[r2SCAN+U] manganese(II) metasilicate (11-23) in R-3: surface energy = 0.88 J/m2
[HSE06] LiMg₂Si₄N₇ in P2₁: computed Eg (direct) = 6.37 eV, energy relative to competing phases = 8 meV/atom
[r2SCAN+rVV10] TmWO₃(PO₄) in R-3m (remark: 4f levels left out): computed bandgap energy = 4.29 eV
[r2SCAN+rVV10] AuVSe2 in P21/m: maximum on-site magnetic moment = 1.76 μB, saturation magnetisation μ_0M_s = 0.00 T, magnitude of the spin polarisation P at the Fermi energy = 0.00 %, energy gain of the FM state over the most stable alternative spin configuration = -11.4 meV per magnetic atom
[r²SCAN] KBa₂RuNb₂O₉ in P2/m: average volume per atom = 13.2 A^3/atom
[r²SCAN] ZnRh₂O₅ in P6₃/mmc (remark: the magnetic order is undecided): maximum on-site magnetic moment = 0.24 μB, saturation magnetisation μ_0M_s = 0.06 T, magnitude of the spin polarisation P at the Fermi energy = 22 %, energy gain of the FM state over the most stable alternative spin configuration = 0.0 meV per magnetic atom
[r2SCAN+rVV10] Bi2CrS4 in Pnma: average volume per atom = 22.8 A^3/atom
[r²SCAN] CsAuGeS₄ (112) in P4₂/mnm (remark: may be polar): surface energy = 0.26 J/m2
[HSE06] La₂Re₃O₉ in P-3c1: average volume per atom = 13.0 A^3/atom
[HSE06] K₃Ag₅F₁₆ in P422: computed bandgap energy = 1.79 eV
[r²SCAN] La₂PdIrO₆ in C2/c: maximum on-site magnetic moment = 0.43 μB, saturation magnetisation μ_0M_s = 0.00 T, energy gain of the FM state over the most stable alternative spin configuration = -14 meV per magnetic atom
[r2SCAN+U] SrLaMnSbO₆ (011) in Pc (remark: may be polar): surface energy = 1.30 J/m2
[r2SCAN+rVV10] Mn₃Al₂SiO₁₀(OH)₂ in Pm: average volume per atom = 8.1 A^3/atom
[r²SCAN] Na₂Fe₂Ru₂O₉ in P-3c1: shear modulus = 54 GPa, modulus of elasticity = 144 GPa
[r²SCAN] LuYVMnC₃ in Cm: shear modulus = 100 GPa, modulus of elasticity = 239 GPa
[r2SCAN+rVV10] Mg₂HfAs in P2/m: formation enthalpy = -0.52 eV atom⁻¹